compound  system  functional  remark  result
amorphous In-Ga-Zn-O (In:Ga:Zn = 4:2:3)  O atom (bonded to 3 In; 3.08 Å from the defect) at interstitial H (charge +1; as a hydroxyl; nearest metals Zn at 2.3 Å, In at 2.6 Å, In at 2.6 Å, Zn at 2.6 Å and In at 3.0 Å)  r²SCAN  not checked against measurements; a learned potential made the glass; the structure isn't a minimum in HSE06; includes a lasting rearrangement of the glass; without the cell's charged background, about 0.2 eV higher per unit of positive charge; with the core hole its sign may differ  ΔEB(O 1s, initial state) with respect to the pristine-film O average -0.49 eV; change in the atom's initial-state O 1s binding energy on introducing the defect -0.01 eV
amorphous InGaZnO4  O atom (bonded to 2 In, 1 Ga and 1 Zn; 2.80 Å from the defect) at an O vacancy holding one H (charge +1; as H on metal; the missing O was bonded to 3 In and 1 Ga; nearest metals Ga at 1.9 Å, In at 2.2 Å, In at 2.4 Å, In at 2.6 Å and Ga at 3.6 Å)  r²SCAN  not checked against measurements; a learned potential made the glass; without the cell's charged background, about 0.2 eV higher per unit of positive charge; with the core hole its sign may differ  ΔEB(O 1s, initial state) with respect to the pristine-film O average -0.33 eV; change in the atom's initial-state O 1s binding energy on introducing the defect 0.16 eV
amorphous In-Ga-Zn-O (In:Ga:Zn = 3:1:1)  O atom (neighbours In at 2.07 Å (which has 5 O), In at 2.11 Å (5 O), In at 2.12 Å (5 O)), defect-free, quenched sample 2  r²SCAN  not checked against measurements; a learned potential made the glass  ΔEB(O 1s, initial state) with respect to the pristine-film O average -0.42 eV
amorphous In-Ga-Zn-O (In:Ga:Zn = 1:3:2)  O atom (bonded to 2 Ga and 2 Zn; 3.97 Å from the defect) at an O vacancy holding one H (charge +1; as H on metal; the missing O was bonded to 1 In, 1 Ga and 2 Zn; nearest metals Ga at 1.7 Å, Zn at 2.1 Å, Zn at 2.3 Å, In at 2.8 Å and Ga at 3.5 Å)  r²SCAN  not checked against measurements; a learned potential made the glass; without the cell's charged background, about 0.2 eV higher per unit of positive charge; with the core hole its sign may differ  ΔEB(O 1s, initial state) with respect to the pristine-film O average 0.22 eV; change in the atom's initial-state O 1s binding energy on introducing the defect 0.30 eV
amorphous In-Ga-Zn-O (In:Ga:Zn = 2:3:1)  O atom (bonded to 2 In and 2 Ga; 3.03 Å from the defect) at interstitial H (charge +1; as a hydroxyl; nearest metals In at 2.7 Å, In at 2.8 Å, In at 2.9 Å, In at 2.9 Å and In at 3.0 Å)  r²SCAN  not checked against measurements; a learned potential made the glass; without the cell's charged background, about 0.2 eV higher per unit of positive charge; with the core hole its sign may differ  ΔEB(O 1s, initial state) with respect to the pristine-film O average 0.10 eV; change in the atom's initial-state O 1s binding energy on introducing the defect 0.11 eV
amorphous form of Ga₂O₃  O atom (bonded to 3 Ga; 3.25 Å from the defect) at interstitial H (charge +1; as a hydroxyl; nearest metals Ga at 2.2 Å, Ga at 2.3 Å, Ga at 2.6 Å, Ga at 2.9 Å and Ga at 2.9 Å)  r²SCAN  not checked against measurements; a learned potential made the glass; includes a lasting rearrangement of the glass; without the cell's charged background, about 0.2 eV higher per unit of positive charge; with the core hole its sign may differ  ΔEB(O 1s, initial state) with respect to the pristine-film O average -0.41 eV; change in the atom's initial-state O 1s binding energy on introducing the defect 0.17 eV
amorphous In-Ga-Zn oxide (In:Ga:Zn = 3:1:2)  O atom (bonded to 3 In and 1 Zn; to 4 In without the defect; 3.77 Å from the defect) at an O vacancy holding one H (charge +1; as H on metal; the missing O was bonded to 2 In and 2 Zn; nearest metals Zn at 1.8 Å, In at 2.1 Å, In at 2.5 Å, Zn at 2.6 Å and In at 3.1 Å)  r²SCAN  not checked against measurements; a learned potential made the glass; without the cell's charged background, about 0.2 eV higher per unit of positive charge; with the core hole its sign may differ  ΔEB(O 1s, initial state) with respect to the pristine-film O average 0.06 eV; change in the atom's initial-state O 1s binding energy on introducing the defect 0.34 eV
amorphous In-Ga-Zn-O (In:Ga:Zn = 2:1:1)  O atom (bonded to 1 In, 1 Ga and 1 Zn; to 2 In, 1 Ga and 1 Zn without the defect; 3.46 Å from the defect) at an O vacancy (charge +2; the missing O was bonded to 3 In and 1 Zn; nearest metals In at 2.4 Å, Zn at 2.5 Å, In at 2.6 Å, In at 2.6 Å and In at 3.4 Å)  r²SCAN  not checked against measurements; a learned potential made the glass; without the cell's charged background, about 0.2 eV higher per unit of positive charge; with the core hole its sign may differ  ΔEB(O 1s, initial state) with respect to the pristine-film O average 0.30 eV; change in the atom's initial-state O 1s binding energy on introducing the defect -0.43 eV
amorphous oxide of In and Ga in the atomic ratio 1:1  O atom (bonded to 1 In and 2 Ga; 3.67 Å from the defect) at an O vacancy (charge +2; the missing O was bonded to 2 In and 1 Ga; nearest metals In at 2.1 Å, Ga at 2.5 Å, In at 2.6 Å, In at 3.2 Å and In at 3.3 Å)  r²SCAN  not checked against measurements; a learned potential made the glass; includes a lasting rearrangement of the glass; without the cell's charged background, about 0.2 eV higher per unit of positive charge; with the core hole its sign may differ  ΔEB(O 1s, initial state) with respect to the pristine-film O average 0.36 eV; change in the atom's initial-state O 1s binding energy on introducing the defect -0.07 eV
amorphous In-Ga-Zn oxide (In:Ga:Zn = 1:1:2)  O atom (bonded to 1 In, 1 Ga and 2 Zn; 3.18 Å from the defect) at an O vacancy holding one H (charge -1; as H on metal; the missing O was bonded to 1 Ga and 2 Zn; nearest metals Ga at 1.8 Å, Zn at 2.0 Å, Zn at 2.6 Å, Zn at 3.2 Å and Zn at 3.7 Å)  r²SCAN  not checked against measurements; a learned potential made the glass; it may ionize in a larger cell; metals trap two of the electrons, and in HSE06 such forms are almost never as stable as charge +1; includes a lasting rearrangement of the glass; without the cell's charged background, about 0.2 eV higher per unit of positive charge; with the core hole its sign may differ  ΔEB(O 1s, initial state) with respect to the pristine-film O average 0.05 eV; change in the atom's initial-state O 1s binding energy on introducing the defect 0.09 eV
amorphous In-Ga-Zn-O (In:Ga:Zn = 4:1:1)  O atom (bonded to 4 In; 3.01 Å from the defect) at interstitial H (charge +1; as a hydroxyl; nearest metals In at 2.7 Å, In at 2.8 Å, In at 2.9 Å, In at 3.0 Å and In at 3.1 Å)  r²SCAN  not checked against measurements; a learned potential made the glass; includes a lasting rearrangement of the glass; without the cell's charged background, about 0.2 eV higher per unit of positive charge; with the core hole its sign may differ  ΔEB(O 1s, initial state) with respect to the pristine-film O average 0.16 eV; change in the atom's initial-state O 1s binding energy on introducing the defect -0.56 eV
amorphous form of In₂O₃  O atom (bonded to 4 In; 2.87 Å from the defect) at interstitial H (charge +1; as a hydroxyl; nearest metals In at 2.6 Å, In at 2.6 Å, In at 2.8 Å, In at 2.8 Å and In at 3.5 Å)  r²SCAN  not checked against measurements; a learned potential made the glass; without the cell's charged background, about 0.2 eV higher per unit of positive charge; with the core hole its sign may differ  ΔEB(O 1s, initial state) with respect to the pristine-film O average 0.00 eV; change in the atom's initial-state O 1s binding energy on introducing the defect 0.03 eV
amorphous In-Zn oxide (In:Zn = 1:5)  O vacancy holding one H (charge -1; with two electrons trapped on metals)  r²SCAN  not checked against measurements; a learned potential made the glass; without the cell's charged background, about 0.2 eV higher per unit of positive charge; with the core hole its sign may differ; most sites may ionize in a larger cell; most sites are probably less stable than at charge +1  initial-state O 1s binding energy shift (averaged over O atoms within 4 Å of the defect, relative to the same atoms in the defect-free structure, mean of 5 sites) -0.04 eV; lowest of 5 per-site averages of the initial-state O 1s XPS binding energy shift for oxygen within 4 Å of the defect, with respect to the same atoms in its absence -0.08 eV; initial-state O 1s ⟨EB(with defect) − EB(without defect)⟩ over the same O atoms within 4 Å of the defect (maximum of 5 sites) 0.01 eV
amorphous In-Ga-Zn-O (In:Ga:Zn = 1:4:1)  O atom (bonded to 2 In and 1 Zn; to 2 In and 1 Ga without the defect; 1.68 Å from the defect) at interstitial H (charge -1; as a hydroxyl; nearest metals Ga at 2.6 Å, In at 2.7 Å, In at 2.8 Å, In at 2.9 Å and Zn at 2.9 Å)  r²SCAN  not checked against measurements; a learned potential made the glass; metals trap two of the electrons, and in HSE06 such forms are almost never as stable as charge +1; includes a lasting rearrangement of the glass; without the cell's charged background, about 0.2 eV higher per unit of positive charge; with the core hole its sign may differ  ΔEB(O 1s, initial state) with respect to the pristine-film O average -0.70 eV; change in the atom's initial-state O 1s binding energy on introducing the defect -0.04 eV
amorphous oxide of In and Ga in the atomic ratio 1:2  O atom (bonded to 1 In and 2 Ga; 2.95 Å from the defect) at interstitial H (charge -1; as H on metal; nearest metals In at 1.8 Å, Ga at 2.1 Å, Ga at 3.1 Å, Ga at 3.4 Å and Ga at 3.7 Å)  r²SCAN  not checked against measurements; a learned potential made the glass; usually not the lowest form at this charge; without the cell's charged background, about 0.2 eV higher per unit of positive charge; with the core hole its sign may differ  ΔEB(O 1s, initial state) with respect to the pristine-film O average -0.53 eV; change in the atom's initial-state O 1s binding energy on introducing the defect -0.51 eV
amorphous In-Ga-Zn-O (In:Ga:Zn = 5:1:3)  O atom (bonded to 2 In, 1 Ga and 1 Zn; 3.65 Å from the defect) at an O vacancy (charge 0; the missing O was bonded to 2 In, 1 Ga and 1 Zn; nearest metals In at 1.6 Å, In at 2.0 Å, Zn at 2.5 Å, Ga at 2.8 Å and Zn at 3.6 Å)  r²SCAN  not checked against measurements; a learned potential made the glass; with the core hole its sign may differ  ΔEB(O 1s, initial state) with respect to the pristine-film O average 0.21 eV; change in the atom's initial-state O 1s binding energy on introducing the defect -0.20 eV
amorphous In-Ga-Zn-O (In:Ga:Zn = 2:1:2)  O atom (bonded to 1 In, 1 Ga and 1 Zn; 3.26 Å from the defect) at an O vacancy (charge 0; the missing O was bonded to 1 In, 1 Ga and 2 Zn; nearest metals Zn at 1.5 Å, Ga at 1.7 Å, In at 1.9 Å, Zn at 2.6 Å and Zn at 3.6 Å)  r²SCAN  not checked against measurements; a learned potential made the glass; with the core hole its sign may differ  ΔEB(O 1s, initial state) with respect to the pristine-film O average -0.04 eV; change in the atom's initial-state O 1s binding energy on introducing the defect -0.06 eV
amorphous In-Ga-Zn oxide (In:Ga:Zn = 1:1:4)  O atom (bonded to 1 In and 3 Zn; 3.04 Å from the defect) at an O vacancy (charge 0; the missing O was bonded to 4 Zn; nearest metals Zn at 1.7 Å, Zn at 1.8 Å, Zn at 2.0 Å, Zn at 2.1 Å and Zn at 2.8 Å)  r²SCAN  not checked against measurements; a learned potential made the glass; with the core hole its sign may differ  ΔEB(O 1s, initial state) with respect to the pristine-film O average -0.07 eV; change in the atom's initial-state O 1s binding energy on introducing the defect 0.12 eV
amorphous oxide of In and Zn in the atomic ratio 1:3  O atom (bonded to 4 Zn; 3.73 Å from the defect) at an O vacancy holding one H (charge +1; as H on metal; the missing O was bonded to 2 In and 2 Zn; nearest metals In at 2.1 Å, Zn at 2.2 Å, In at 2.5 Å, Zn at 2.7 Å and Zn at 2.7 Å)  r²SCAN  not checked against measurements; a learned potential made the glass; without the cell's charged background, about 0.2 eV higher per unit of positive charge; with the core hole its sign may differ  ΔEB(O 1s, initial state) with respect to the pristine-film O average -0.28 eV; change in the atom's initial-state O 1s binding energy on introducing the defect -0.12 eV
amorphous oxide of Ga and Zn in the atomic ratio 5:1  O atom (bonded to 2 Ga and 1 Zn; 3.64 Å from the defect) at an O vacancy (charge 0; the missing O was bonded to 2 Ga and 1 Zn; nearest metals Ga at 1.6 Å, Ga at 1.8 Å, Zn at 2.5 Å, Ga at 3.0 Å and Ga at 3.3 Å)  r²SCAN  not checked against measurements; a learned potential made the glass; with the core hole its sign may differ  ΔEB(O 1s, initial state) with respect to the pristine-film O average -0.14 eV; change in the atom's initial-state O 1s binding energy on introducing the defect 0.15 eV